Simulation summary

tantalum substituted for tungsten at the (103)[010] symmetrical tilt grain boundary in C11b-structured WSi2, ground-state solute position, one solute per 1.00 nm² of boundary | r2SCAN meta-GGA | shortest Ta-Si distance from the solute 2.61 Å | shortest Ta-W distance from the solute 3.20 Å | Bader charge of the Ta solute 0.84 e | Voronoi volume of the Ta solute 13.7 Å³
α-alumina, vacancy–Ga defect pair (V_Al–Ga_Al), charge 0, spin 3/2, about C1 symmetry, nucleus: Al with 6 O at 1.82 to 1.98 Å, 4.69 Å from the atom with the most spin, mean of 2 alike | HSE06 hybrid DFT (remark: a state with opposed spins is lower; the ground state is unsure; the isotropic part lacks core polarization) | principal ²⁷Al hyperfine value (smallest in size) -7.32 MHz | principal ²⁷Al hyperfine value (middle in size) -8.69 MHz | principal ²⁷Al hyperfine value (largest in size) -8.86 MHz
gaseous AuCl(C2H4), name: chloro(ethylene)gold | G0W0@ωB97X-D3(BJ)//ωB97X-D3(BJ) (remark: not checked against measurements) | binding energy of occupied level 13 (counted from the highest, with levels of like energy grouped) 21.1 eV | binding energy of occupied level 14 (counted from the highest, with levels of like energy grouped) 23.4 eV | binding energy of occupied level 15 (counted from the highest, with levels of like energy grouped) 26.2 eV
amorphous Ga2O3, Ga atom (bonded to 6 O; to 4 O without the defect; 3.91 Å from the defect) at an O vacancy (charge +2; the missing O was bonded to 3 Ga; nearest metals Ga at 1.6 Å, Ga at 2.5 Å, Ga at 2.7 Å, Ga at 3.2 Å and Ga at 3.3 Å) | HSE06 on r²SCAN geometries (remark: such values missed their lab check; a learned potential made the glass) | quadrupole coupling C_Q of ⁷¹Ga 14.7 MHz
zirconium silicate (I4_1/amd), Pd interstitial (Pd_i) | HSE06 hybrid DFT (remark: a lower state may be missing; less sure for a partly filled d or f shell; the host's gap may be too narrow; this method missed its lab check) | transition level above valence band (+1/0) 3.50 eV | transition level below conduction band (+1/0) 2.95 eV | transition level above valence band (0/-2) 5.46 eV | transition level below conduction band (0/-2) 1.00 eV
clean monoclinic HfO2(001) slab, O atom (bonded to C, and to 2 Hf of the surface) of intact adsorbed hexafluoroacetylacetone (enol), coverage 0.95 × 10¹⁴ cm⁻² | r²SCAN+rVV10 (remark: the surface is metastable, as it has a lower form; at best metastable, as a reacted form is lower; a bond of the surface opens) | bond length O-C 1.33 Å | shortest bond length O-Hf (to the surface) 2.16 Å | longest bond length O-Hf (to the surface) 2.23 Å | height above the adsorbate-free surface's top heavy atom 0.4 Å
MgCl2(10-14), reaction Mg(CNCH3)* + 2 Cl* → Mg vacancy + MgCl2(CNCH3)(g) at a top Mg atom (originally bonded to 5 Cl), surface unit cell of 1.56 nm² | ωB97M-V//r²SCAN+rVV10 (remark: not checked against measurements) | desorption energy of the etch product 3.21 eV
SiO2(101) (α-cristobalite, 4.9 single silanols/nm²), band of the Hf-O stretch of OH bonded to Hf (mixed with the bend of OH bonded to Hf; the lower in wavenumber of 2 such; 2 modes per cell) at the reacting site before the step Hf-O-H* + HfCl4 → Hf-O-HfCl3* + HCl (earlier: HfCl4 binds at O-H and loses Cl as HCl, then H2O replaces the grafted group's Cl with OH, releasing HCl (three times)), 1.6 nm² supercell | rev-vdW-DF2 (remark: such values missed their lab check in r2SCAN+rVV10) | harmonic wavenumber (intensity-weighted mean) 531 cm-1
GaAs (F-43m), As vacancy at the As core of the perfect 60° dislocation, Burgers vector 1/2⟨110⟩, line along ⟨110⟩, glide plane (111), core structure: glide set, with a 5/7 ring and a single period, one defect per 16.0 Å of line | HSE06 on r²SCAN geometries (remark: not checked against measurements; includes the potential of a charged line, which depends on the cell) | transition level above the bulk valence band (+1/0, at the core) 0.59 eV | transition level above the bulk valence band (0/-1, at the core) 0.59 eV
amorphous gallium-zinc oxide (5:1 Ga:Zn), Ga atom (bonded to 5 O; to 4 O without the defect; 2.60 Å from the defect) at interstitial H (charge -1; as a hydroxyl; nearest metals Ga at 2.4 Å, Ga at 2.5 Å, Ga at 2.6 Å, Ga at 2.6 Å and Ga at 2.9 Å) | r2SCAN meta-GGA (remark: not checked against measurements; a learned potential made the glass; metals trap two of the electrons; includes a lasting rearrangement of the glass; without the cell's charged background, about 0.2 eV higher per unit of positive charge; with the core hole its sign may differ) | initial-state Ga 1s binding-energy shift (relative to its element's mean in the defect-free film) 0.41 eV | initial-state Ga 1s binding-energy shift (relative to the same atom without the defect) 0.30 eV
GaN(0001) with F:Ga(top) = 3:4, reaction Ga(hfac)2* + F* + Hhfac(g) → Ga(hfac)3* + HF(g) at a top Ga atom (originally bonded to 3 N and 3 F), surface unit cell of 1.40 nm² | r²SCAN+rVV10 (remark: not checked against measurements; a state may be metastable; crowded by its periodic images; the polar slab has an unscreened field) | reaction energy of the ligand's uptake -0.80 eV
amorphous In-Ga-Zn oxide (In:Ga:Zn = 1:4:1), In atom (bonded to 6 O; 3.93 Å from the defect) at an O vacancy (charge 0; the missing O was bonded to 2 Ga; nearest metals Ga at 1.7 Å, Ga at 1.7 Å, Zn at 2.7 Å, Ga at 2.9 Å and Zn at 3.1 Å) | LAK on r²SCAN geometries (remark: such values missed their lab check, which had only other elements; a learned potential made the glass) | quadrupole coupling C_Q of ¹¹⁵In 104 MHz
Ge(001)-(2×1), bare except at the reaction site, reaction SiHCl2* → SiHCl* + Cl* (decomposition of an adsorbed fragment; the group's Cl moves to a surface Ge atom that is three or more bonds from its site, and its Si atom bonds to a surface Ge atom that is two bonds from its site) at the two atoms of one dimer (Ge-SiHCl2 and Ge-H), surface cell area 2.56 nm² | HSE06-D3(BJ)//r²SCAN+rVV10 (remark: not checked against measurements; a state with two lone dangling bonds may have a lower, spin-polarized form; the reference surface relaxed to a lower form) | reaction energy 0.66 eV
single Co adatom on the Al(111) surface alloy with 25 at.% Zn in the outermost layer | DFT (PBEsol) (remark: not checked against measurements; a lower site may have been missed; the adatom is metastable, as it's lower once it enters or rearranges the surface; functionals disagree on its spin; the added element's arrangement is assumed) | hopping diffusion barrier in the easiest direction 0.411 eV | barrier for exchange with a surface atom 0.299 eV
CH2CHCH2* + O* -> CH2CHCH* + OH* on Pt (111) | RPBE//rev-vdW-DF2 (remark: not checked against measurements) | reaction energy (each species adsorbed separately) 0.15 eV
isolated Si adatom on a 1T-ZrS2 monolayer | DFT (PBEsol) (remark: the same calculation in r2SCAN+rVV10 missed its lab check on barriers) | hopping diffusion barrier in the easiest direction 0.603 eV
Ir at the Cu/β-Si3N4 coincidence phase boundary, (111) plane of Cu against (0001) plane of β-Si3N4, substituting at the most open Cu lattice site, areal density one solute per 0.50 nm², 9:1 cell matching, rotation angle 0°, Si3N4 in-plane strains of -0.3% and -0.3% | r2SCAN meta-GGA (remark: not checked against measurements; an idealized interface, with no sites tried inside the Si3N4) | segregation energy from a substitutional site in bulk Cu (negative if bound) 0.35 eV
N2H4 on EtCp-precovered Mo(110) (2.3 EtCp/nm²), 1.75 nm² surface supercell | rev-vdW-DF2 | shortest bond from adsorbate N to surface Mo 2.32 Å | longest N-H bond length within the adsorbate 1.04 Å | N-N bond length within the adsorbate 1.45 Å
amorphous HfOF2, ligand transfer F* + Si(CH3)4 → CH3* + SiF(CH3)3, which hands CH3 to a top Hf atom (originally bonded to 6 F), surface unit cell of 1.39 nm² | transition-state theory on rev-vdW-DF2//r²SCAN+rVV10 (remark: r2SCAN+rVV10 missed its lab check on barriers; a higher saddle may lie on the way; one site of one small amorphous model; the barrier may be largely the molecule's release from another site) | log10 of the rate constant of crossing the barrier in s⁻¹ (from the adsorbed state, 150 °C) -11.4 | log10 of the rate constant of crossing the barrier in s⁻¹ (from the adsorbed state, 250 °C) -7.0 | log10 of the rate constant of crossing the barrier in s⁻¹ (from the adsorbed state, 350 °C) -4.0
gas-phase protolysis Ru(Me-amd)2(CO)2 + HN(CH3)2 → Ru(N(CH3)2)(Me-amd)(CO)2 + HMe-amd, HMe-amd: N,N'-dimethylacetamidine, Me-amd: N,N'-dimethylacetamidinate | PBE0-D3(BJ)//ωB97X-D3(BJ) (ωB97X-V for some structures) (remark: the same calculation in ωB97M-V missed its lab check on transition metals' reaction enthalpies) | reaction enthalpy at 298 K 107.7 kJ/mol
Si(001) with an overlayer of HfO2, O atom (bonded to 3 Hf at 2.06 to 2.14 Å; 1.9 Å from the defect's centre; 6.9 Å into the amorphous HfO2 from the interface) at an O vacancy (charge +2; 6.6 Å into the amorphous HfO2 from the interface) in a stack | PBEsol ΔSCF on HSE06 geometries (remark: atoms' shifts narrowly missed their lab check; one small model of the interface; not converged with the cell's size) | core-level O 1s binding-energy shift (relative to the same atom without the defect) 0.68 eV | initial-state part of the O 1s shift (relative to the same atom without the defect) 0.70 eV
Al4Sb3As (P-43m), substitutional Au on the Al site (Au_Al), atomically ordered alloy | r²SCAN+rVV10 with HSE06 band edges (remark: spin-orbit coupling matters here, and is left out; less sure for a partly filled d or f shell) | transition level above valence band (0/-1) 0.55 eV | transition level below conduction band (0/-1) 0.88 eV | transition level above valence band (-1/-2) 1.02 eV | transition level below conduction band (-1/-2) 0.41 eV
ditungsten carbide (P-31m), F hopping between interstitial positions, (001) in-plane diffusion, highest-lying saddle configuration, fluorine neighboured by 6 W and 3 C | r2SCAN meta-GGA | Bader charge of F -0.85 e | Bader volume of F 7.9 Å³
β-silicon nitride (P6_3/m), substitutional Os on the Si site (Os_Si), charge +1, spin 1/2, about Cs symmetry, nucleus: Os with 4 N at 1.84 to 1.96 Å, part of the defect and with the most spin | HSE06 hybrid DFT | net spin on the atom (in its Voronoi cell) 0.571 electrons | net s spin on the atom (in its PAW sphere) 0.029 electrons | net p spin on the atom (in its PAW sphere) 0.004 electrons | net d spin on the atom (in its PAW sphere) 0.560 electrons | net f spin on the atom (in its PAW sphere) -0.002 electrons
substitutional Ru on the Sc sublattice at the Σ3 (112)/[1-10] STGB in L1_2 Al3Sc, A = 1.64 nm² per solute | r2SCAN meta-GGA (remark: not checked against measurements; the host has moments that may be an artifact; the cut leaves faces that lie above the crystal's plain ones) | Rice-Wang change in the work of separation per solute atom (negative if embrittling) (solute left where the cleavage finds it) 0.11 eV | change in the work of separation per area (solute left where the cleavage finds it) 0.01 J/m² | free-surface segregation energy from a substitutional site in bulk Al3Sc (negative if bound) (solute left where the cleavage finds it) -1.36 eV
bare W(110), surface W atom (bonded to 10 W, and to C of the adsorbate; level with the adsorbate-free surface's top heavy atom) beside the adsorbed product of the step Et* → CH2=CH2* + H* (earlier: Et is adsorbed alone), coverage 0.88 per nm² | PBEsol ΔSCF on r²SCAN+rVV10 geometries (remark: its lab check passed, but had no case like this; the product may have lower forms) | core-level W 4f7/2 binding energy (from the Fermi level, calibrated to one measured line) 31.28 eV | core-level W 4f7/2 binding-energy shift (relative to the substrate's own line) -0.11 eV
bare monoclinic ZrO2(-111), O atom (bonded to N, and to Zr of the surface) of intact adsorbed N2O, coverage 0.75 per nm² | r²SCAN ΔSCF on r²SCAN+rVV10 geometries (remark: not checked against measurements; less sure, as electrons probably drifted into a level that the hole pulls down) | core-level O 1s binding-energy shift (relative to O bonded to N in gaseous N2O) -0.82 eV | final-state (screening) part of the O 1s shift (relative to O bonded to N in gaseous N2O) -1.68 eV
amorphous indium gallium zinc oxide with an atomic ratio of In:Ga:Zn = 2:1:1, O atom (bonded to 1 In, 1 Ga and 1 Zn; 3.45 Å from the defect) at interstitial H (charge -1; as a hydroxyl; nearest metals Zn at 2.6 Å, In at 2.7 Å, In at 3.0 Å, In at 3.1 Å and In at 3.1 Å) | r2SCAN meta-GGA (remark: such values missed their lab check; a learned potential made the glass; metals trap two of the electrons, and in HSE06 such forms are almost never as stable as charge +1; includes a lasting rearrangement of the glass) | quadrupole coupling C_Q of ¹⁷O 5.41 MHz | field-gradient asymmetry η 0.40
cobalt (Fm-3m), Ar hopping between interstitial positions, ferromagnetic, highest-energy saddle of the 3D migration network, 6-fold Co coordination of Ar, Co host atoms relaxed | RPBE | vibrational energy ħω of Ar in the fixed host (lower of two modes across the path) 34 meV | vibrational energy ħω of Ar in the fixed host (higher of two modes across the path) 41 meV
amorphous indium-zinc oxide (1:5 In:Zn), Zn atom (bonded to 4 O; 3.81 Å from the defect) at an O vacancy holding two H (charge +2; as one H on metal and a hydroxyl; the missing O was bonded to 2 In and 2 Zn; nearest metals Zn at 1.8 Å, In at 2.4 Å, In at 2.4 Å, Zn at 2.8 Å and Zn at 3.6 Å) | LAK on r²SCAN geometries (remark: such values missed their lab check; a learned potential made the glass) | quadrupole coupling C_Q of ⁶⁷Zn 17.2 MHz
rhenium (P6_3/mmc), C interstitial (C_i), CH4/H2 atmosphere at 1 bar per gas, in the absence of compound formation | r²SCAN+rVV10 on rescaled r²SCAN geometries (remark: the same calculation in r2SCAN missed its lab check on heats of solution) | log10 of the solubility in C atoms per host atom (100 °C) -8.3 | log10 of the solubility in C atoms per host atom (400 °C) -2.4
tungstenite (tungsten disulfide) (P6_3/mmc), vacancy–C defect pair (V_S–C_S), 2H polytype, at the measured lattice, charge 0, C3v symmetry, local vibrational mode: the highest of 2, 2-fold degenerate | RPBE | harmonic wavenumber 763 cm-1